Simulation summary

orthorhombic Ti2Cr (Cmcm) was studied in SOGGA, where its volume equals 14.5 Å³/atom. Within LDA, TiIr (Cmmm) (+1.5% biaxial strain in the (001) plane, other dimensions held) is found to have a density of states within about 0.2 eV of the Fermi level of 0.821 states/eV per atom and a mean Fermi velocity of 3.468 10⁵ m/s. monoclinic Mg2Zn2SeTe3 (Cm) was studied in r2SCAN, where its density equals 4.534 g/cm³, its mean distance to the nearest neighbour equals 2.602 Å, its lattice constant a equals 14.52 Å, its lattice constant b equals 4.345 Å, its lattice constant c equals 7.565 Å and its β of the conventional cell equals 100.2 °. hexagonal Ti3Ir2NiSi3 (P-62m) was studied in MACE-MPA-0 (machine-learned potential), where its shear modulus (Hill average) equals 72.80 GPa, its Young's modulus (Hill average) equals 191.7 GPa, its elastic constant C11 equals 337.4 GPa, its elastic constant C12 equals 172.4 GPa, its elastic constant C13 equals 133.3 GPa and its elastic constant C33 equals 164.7 GPa. Within PBEsol, tetragonal B2CTe (I-42d) (at a pressure of 5 GPa) is found to have a volume of 11.0 Å³/atom. Within LAK, cubic AuInSn (F-43m) is found to have a density of states within about 0.2 eV of the Fermi level of 0.329 states/eV per atom and a mean Fermi velocity of 11.11 10⁵ m/s. TiAl7 (Fm-3m) was studied in PBEsol, where its Poisson's ratio (Hill average) equals 0.329, its longitudinal speed of sound in a polycrystal equals 6.852 km/s, its transverse speed of sound in a polycrystal equals 3.462 km/s and its elastic Debye temperature equals 459.2 K. Measurements on unstrained Si (phase not stated) find a smallest direct gap of 3.4 eV (4.2 K, at the Γ point). hexagonal diamond Si (uniaxial strain ε = +1% along [0001]) was studied in HSE12, where its calculated smallest direct gap equals 2.135 eV, its energy relative to the unstrained cell equals 1.339 meV/atom and its uniaxial stress, positive in tension equals 2.188 GPa. Within PBEsol, monoclinic Na2TiCrS4 (P2/m) (remark: doubtful) is found to have a density of states within about 0.2 eV of the Fermi level of 0.370 states/eV per atom, a spin polarisation near the Fermi level of -67.46 %, a shear modulus (Hill average) of 38.74 GPa, a Young's modulus (Hill average) of 96.19 GPa, a largest spin moment on one atom of 2.536 μB and a Poisson's ratio (Hill average) of 0.241. Within r2SCAN, trigonal TlGeSbCl6 (P312) is found to have a formation energy of -0.98 eV/atom. rhombohedral In3Ga2AsSb4 (R3m) (uniaxial strain ε = -1.5% along [0001]) was studied in AM05, where its calculated band gap equals 0.00 eV. trigonal ZrVMo (P3m1) was studied in r²SCAN+rVV10, where its density of states within about 0.2 eV of the Fermi level equals 1.031 states/eV per atom and its mean Fermi velocity equals 3.471 10⁵ m/s.